DFT results

## bixbyite yttrium(III) oxide, migration of the Zn interstitial, charge state +2
CCSD(T) embedded in RPA+ results
remark: this method missed its lab check
E_mig for diffusion in three dimensions: 0.78 eV

## rhombohedral lanthanum aluminum oxide, migration of the Sn interstitial, charge state 0
r2SCAN results
remark: r2SCAN's barrier changed by -0.60 eV from the smaller supercell to the larger, so it may not be converged in the cell's size
barrier to long-range migration in three dimensions: 1.90 eV

## corundum aluminium oxide, V_O-mediated Cl_O diffusion, charge state +3
HSE06 results
barrier to long-range migration in three dimensions: 2.24 eV
highest transition-state energy among solute hops: 1.17 eV

## GeO2, V migration by the interstitial mechanism, α-quartz, charge +2, unpaired electrons: 3
RPA+ on HSE06's orbitals results
remark: this method missed its lab check
[0 0 1] migration barrier: 0.27 eV

## CaF2, Li migration by the interstitial mechanism, fluorite-type, charge +1
r2SCAN results
remark: this method missed its lab check
E_mig for diffusion in three dimensions: 1.20 eV

## zinc blende indium(III) phosphide, migration of the O interstitial, charge state 0
r2SCAN results
barrier to long-range migration in three dimensions: 2.27 eV

## rhombohedral lithium tantalate, migration of the Hf interstitial, charge state +4
r2SCAN results
barrier to migration along the (0 0 1) plane: 4.51 eV
upper-bound estimate of the three-dimensional migration energy barrier: 5.01 eV

## GaN, Y migration by the vacancy mechanism, wurtzite, on Ga's site, paired with a vacancy of Ga, charge -3
RPA+ on r2SCAN's orbitals results
remark: this method missed its lab check
hopping barrier within the (0 0 1) plane: 2.61 eV

## zinc blende aluminum arsenide, migration of the Zn interstitial, charge state 0
HSE06 results
remark: In earlier runs, with structures that HSE06 relaxed itself, its barrier was 0.97 eV, so r2SCAN's may not suit this or the later methods
E_mig for diffusion in three dimensions: 1.09 eV

## hexagonal boron nitride, migration of the Ca interstitial, charge state +2
CCSD(T) embedded in RPA+ results
remark: this method missed its lab check
hopping barrier within the (0 0 1) plane: 0.42 eV

## BaCuScTe2Se in Cmcm, migration of the Cu interstitial, ion charge: 1, path: the easiest
HSE06 on a learned potential's paths results
migration energy barrier: 0.53 eV

## SiC, W migration by the interstitial mechanism, 3C, charge +1, unpaired electrons: 1
RPA+ on r2SCAN's orbitals results
remark: r2SCAN's own value at that k-point differs by 0.40 eV from that with the cell's usual sampling, so the defect's levels disperse or its state differs; this method missed its lab check
E_mig for diffusion in three dimensions: 1.57 eV

## Si3N4 in P63/m, Mg migration by the interstitial mechanism, β-phase, charge +2
r2SCAN results
[0 0 1] migration barrier: 0.10 eV

## hexagonal lanthanum(III) oxide, O vacancy (V_O) diffusion, charge state +2
r2SCAN results
remark: not checked against measurements
1NN hop barrier (d = 2.89 Å): 0.69 eV

## polar orthorhombic hafnium dioxide, O vacancy (V_O) diffusion, charge state +2
RPA+ on r2SCAN's orbitals results
remark: not checked against measurements
migration energy for a single jump over the third-shortest distance (2.65 Å): 0.77 eV

## BaSr2Ag4 in Immm, migration of the Ag interstitial, path: the easiest
r2SCAN on a learned potential's paths results
migration energy barrier: 0.21 eV

## wurtzite aluminum nitride, migration of the B interstitial, charge state -1, unpaired electrons: 2
r2SCAN results
remark: If the spin changes on the way, to 0 unpaired electrons, the barrier in r2SCAN could be as low as 0.70 eV; In HSE06 the form with 0 unpaired electrons is 0.08 eV lower, and its own barrier is 0.64 eV
barrier to migration along the (0 0 1) plane: 1.88 eV
upper-bound estimate of the three-dimensional migration energy barrier: 2.54 eV

## diamond-cubic germanium, migration of the In interstitial, charge state +1
HSE06 results
barrier to long-range migration in three dimensions: 1.34 eV

## zircon-type ZrSiO4, migration of the Al interstitial, charge state +3
r2SCAN results
[0 0 1] migration barrier: 0.51 eV
upper-bound estimate of the three-dimensional migration energy barrier: 2.09 eV

## zinc blende cadmium telluride, migration of the Sb interstitial, charge state +3
RPA+ on r2SCAN's orbitals results
remark: this method missed its lab check
E_mig for diffusion in three dimensions: 0.53 eV

## Sc2O3 in Ia-3, Mn migration by the interstitial mechanism, bixbyite, charge +2, unpaired electrons: 5
r2SCAN results
barrier to long-range migration in three dimensions: 1.03 eV

## bixbyite indium sesquioxide, V_O-mediated F_O diffusion, charge state +3
RPA+ on HSE06's orbitals results
remark: The guest and the vacancy have formal charges of one sign, so they may repel, and be kept together only by the definition; this method missed its lab check
E_mig for diffusion in three dimensions: 1.06 eV

## orthorhombic disilicon dinitride oxide, migration of the P interstitial, charge state +1
RPA+ on HSE06's orbitals results
remark: this method missed its lab check
[0 0 1] migration barrier: 0.99 eV

## CNAS (Ca3Al3NbSi2O14), Ca vacancy (V_Ca) diffusion, ion charge: 2, path: the easiest
r2SCAN on a learned potential's paths results
migration energy barrier: 1.79 eV